Task: estimate the DFT (r2SCAN) result for As4Rh6Yb in P-6m2.
Answer: lowest plasmon 20.88 eV and width of hyperbolic range 0.00 eV

Q: What does r2SCAN+U give for CrMn3O24P6Te2 in P1?
A: The distance to the next valence band of its spin is 0.27 eV.

Task: estimate the DFT (r2SCAN) result for the 193Ir Mössbauer spectrum of NiRh2Ir in P4mm.
Answer: quadrupole splitting (Ir) 0.74 mm/s, field gradient Vzz (Ir) 4.78 ×10²¹ V/m² and field gradient's asymmetry (Ir) 0.00

Task: estimate the DFT (r2SCAN) result for LaSc2Zn3 in P4/mmm.
Answer: Curie Weiss temperature 61 K

Q: What does DFT (r2SCAN) give for CoPt3V2 in Cmmm?
A: The quadrupole coupling size (Co) is 10.3 MHz and the highest NQR line (Co) is 2.15 MHz.

Task: estimate the DFT (r2SCAN) result for I12V2W in C2/m.
Answer: Curie temperature 31 K, mean field temperature 94 K, Curie Weiss temperature 94 K, magnon bandwidth 55 meV, spin wave stiffness 15 meV Å² and exchange stiffness 0.04 pJ/m

Q: What does hybrid DFT (HSE06) give for a nitrogen antisite on the aluminum site in 2H-AlN?
A: The transition level above valence band (+2/+1) is 1.35 eV, the transition level below conduction band (+2/+1) is 4.25 eV, the transition level above valence band (+1/0) is 2.37 eV, the transition level below conduction band (+1/0) is 3.23 eV, the transition level above valence band (0/-1) is 2.81 eV and the transition level below conduction band (0/-1) is 2.79 eV.

Task: estimate the r2SCAN+rVV10 with HSE06 band edges result for copper at an interstitial site in Br2Zn in I4_1/acd.
Answer: transition level below conduction band (+1/-1) 1.13 eV